DFT results

compound & symmetry & system & method & result \\
\hline
Cu$_{3}$NbPdTe$_{4}$ & P-43m & temperature: 300, bands: hse06, carriers: electrons, doping: 19 & strained cells' levels (r²SCAN, without spin-orbit coupling) & electron deformation potential 2.2 eV \\
Ba$_{2}$Mg$_{2}$SnN$_{4}$ & Ibam & temperature: 300, bands: hse06, carriers: electrons, doping: 19 & strained cells' levels (r²SCAN, without spin-orbit coupling) & electron deformation potential 1.4 eV \\
spinel beryllium phosphorus nitride & - & temperature: 300, bands: hse06, carriers: electrons, doping: 19 & strained cells' levels (r²SCAN, without spin-orbit coupling) & electron deformation potential 6.7 eV \\
rock-salt magnesium oxide & - & temperature: 300, carriers: electrons, doping: 19 & r2SCAN & electron deformation potential 8.1 eV; electronic relative permittivity ε$_{el}$ provided to AMSET 3.0; low-frequency dielectric constant used as input to AMSET 9.8; effective polar-mode energy E$_{po}$ 89 meV; longitudinal modulus C$_{L}$ as entered in AMSET 347 GPa \\